DFT results

1. quartz (SiO2) (space group #154), Li interstitial next to Ga on the Si site, charge -1, spin 1/2, about C1 symmetry, nucleus: O with 1 Si at 1.58 Å, 1 Li at 1.80 Å and 1 Ga at 2.11 Å, 2.11 Å from the atom with the most spin: r2SCAN on HSE06 geometries (remark: this charge is never the stable one; in a test radical the isotropic part was over 25% off the all-electron value) ¹⁷O Fermi contact term -150 MHz, ¹⁷O anisotropic hfi parameter (A∥ − a)/2 -20.5 MHz
2. Al(iPr-amd)I2 adsorbed at the Al-terminated Ni2Al3(10-11) surface, iPr-amd: N,N'-diisopropylacetamidinate: detailed balance with unit sticking on optB88-vdW//rev-vdW-DF2 (remark: the same calculation in rev-vdW-DF2 missed its lab check on binding energies; some starts fell apart, so it may be short-lived) log10 of the desorption rate constant in s⁻¹ at 200 °C -3.8, log10 of the desorption rate constant in s⁻¹ at 300 °C 0.4, log10 of the desorption rate constant in s⁻¹ at 400 °C 3.4
3. diamond cubic Si (space group Fd-3m), N on Si's site next to Se on Si's site, net spin 0 μB at charge +1 and 1 μB at charge 0: HISS (remark: depends on the cell's size; such barriers missed their lab check, and real ones can be far lower) classical electron-capture energy barrier from the crossing of the configuration-coordinate curves, initial charge +1 0.05 eV, ΔEb for e⁻ capture (Marcus), initial charge state +1 0.03 eV
4. Ir(111)-(2×2) with 0.25 ML of O in fcc sites, C atom (bonded to 2 H, N and C) of intact adsorbed HNEtMe, surface coverage 0.98 nm⁻²: RPBE ΔSCF on r2SCAN+rVV10 geometries (remark: its lab check passed, but had no case like this) C 1s BE (vs. EF, one-point calibration to experiment) 285.26 eV
5. zinc blende GaAs, Se on the As site next to C on the As site, charge 0, Cs symmetry, local vibrational mode: the highest of 3, mainly a stretch of Ga-C: r2SCAN meta-GGA fractional contribution of the defect's carbon atom to the kinetic energy of the mode 0.94, kinetic energy fraction of the mode localized on a Ga neighbor at 2.03 Å from the defect C 0.04, angle of the mode eigenvector to a ⟨111⟩ axis at the defect's carbon atom 25 deg
6. amorphous gallium-zinc oxide (1:5 Ga:Zn), O atom (bonded to 2 Ga and 2 Zn; to 2 Ga and 1 Zn without the defect; 2.41 Å from the defect) at an O vacancy (charge +2; the missing O was bonded to 1 Ga and 3 Zn; nearest metals Ga at 2.0 Å, Zn at 2.1 Å, Zn at 2.6 Å, Zn at 2.7 Å and Ga at 3.2 Å): r2SCAN meta-GGA (remark: such values missed their lab check; a learned potential made the glass) ¹⁷O quadrupole coupling C_Q (eQV_zz/h) -4.04 MHz, ηQ 0.07
7. outward migration of fluorine at W(110), least strongly bound atom of the F adlayer (10.5 nm⁻², 6 per cell), from its lowest-energy site within 2.15 Å below the surface to its lowest-energy adsorption site, other adatoms remaining on the surface: rev-vdW-DF2 + harmonic transition-state theory (remark: not checked against measurements; the saddle leads to a state with another adatom moved) decimal logarithm of the rate constant k in reciprocal seconds at 200 °C 11.6, decimal logarithm of the rate constant k in reciprocal seconds at 300 °C 11.9, decimal logarithm of the rate constant k in reciprocal seconds at 400 °C 12.0
8. Si on N's site near the interface of Si3N4 on the polar faces of GaN, 3.9 Å into the GaN from interface 1, the Ga face, (0001), of GaN against Si3N4: r2SCAN meta-GGA (remark: one site in one model; includes a wider rearrangement of the stack; the same calculation in HSE06 missed its lab check) defect transition level (+3/+2) above EV of GaN 1.67 eV, defect transition level (+2/-1) above EV of GaN 1.75 eV